| formula | symmetry | system | functional | surface energy per unit area [J m⁻²] |
|---|---|---|---|---|
| Zr4CoCu(110) surface | P4/mcc | - | r2SCAN | 1.70 |
| kesterite-type Cu2CdSnS4(110) surface | - | - | r2SCAN | 0.77 |
| ZrTe2S | P21/m | (101) surface | rev-vdW-DF2 | 0.22 |
| SrSc2O2(001) surface | I4/mmm | - | r²SCAN+rVV10 | 0.81 |
| Ti4GaSi7(116) surface | I-4m2 | - | r2SCAN | 1.71 |
| YSb15Br48(22-1) surface | Cm | - | r²SCAN+rVV10 | 0.19 |
| Y15CrAu16 | Fm-3m | (100) surface | r2SCAN | 1.23 |
| Fe3CoAl4(103) surface | P4/mmm | - | r2SCAN | 2.24 |
| wurtzite CdS | P63mc | (11-20) surface | r²SCAN+rVV10 | 0.55 |
| Mn2FeSn(100) surface | Imm2 | - | r2SCAN | 1.38 |
| Ta5Ge3 | I4/mcm | (310) surface | r²SCAN+rVV10 | 2.54 |
| orthorhombic PtSi(210) surface | Pnma | - | r2SCAN | 1.32 |
| Co4Ni(121) surface | I4/m | - | r2SCAN | 2.27 |
| zeta-Nb2O5(111) surface | - | - | r2SCAN | 0.77 |
| SrPdSi(502) surface | P213 | - | r2SCAN | 1.09 |
| CuNb2CS2(10-11) surface | P3m1 | - | PBEsol | 1.10 |